Compound & Symmetry & Case & Theory & Remark & Result \\
\hline
NiSi$_2$ & - & open step along [11-2] on the (111) surface, fluorite structure, unreconstructed, full Si-Ni-Si trilayer termination, stoichiometric single-layer step on vicinal (375), terrace width 9.5 Å, second most stable edge in PBEsol at midpoint chemical potentials, lowest-coordinated edge atom 5-fold Si & LDA on rescaled PBEsol geometries & the same calculation in r2SCAN+rVV10 missed its lab check & step formation energy E$_{step}$ per unit cell along the step 1251 meV; step energy per unit length 190.5 meV/Å \\
InGaZnO4 & P2/m & Sn on Ga's site next to Zn on Ga's site, Ga and Zn ordered in rows, charge +1, spin 1/2, about C1 symmetry, nucleus: Ga with 5 O at 1.85 to 2.15 Å, 1.94 Å from the atom with the most spin & r²SCAN on HSE06 geometries & the isotropic part lacks core polarization; in a test radical the isotropic part was over 25% off the all-electron value & ⁶⁹Ga isotropic hyperfine coupling -59.2 MHz; b(⁶⁹Ga) (axial hf term, A∥ = a + 2b) -0.97 MHz \\
CoCp2 adsorbed on bare bixbyite Y2O3(111) & - & non-dissociative adsorption, θ = 0.52 nm⁻² & r²SCAN+rVV10 & partly dissociated, with a bond stretched by over 18% & net Bader charge of the adsorbate -0.17 e; adsorbate-induced shift of the vacuum level -0.12 eV; absolute net spin population of the adsorbate from Hirshfeld analysis 0.97 Bohr magnetons \\
NH$_2$O⁻-mediated Ge–Si bond scission in the SiGe model cluster GeH(SiH$_3$)$_2$-SiH$_3$ in water & - & 3 extra explicit H2O, [etchant] = 1 M, direct route, no adduct & ωB97M-V/SMD//B3LYP-D4 & this method missed its lab check; ωB97M-V's barriers for Ge and SiGe are far above those from measured etch rates & ΔG‡(25 °C, largest rise from reactants or any earlier minimum) 132.5 kJ/mol; lg(k/s⁻¹) per bond from Eyring theory at 25 °C and c(etchant) = 1 mol/L -10.4; log_10 of the per-bond second-order Eyring rate constant (M⁻¹ s⁻¹) at 25 °C in the dilute limit -10.4 \\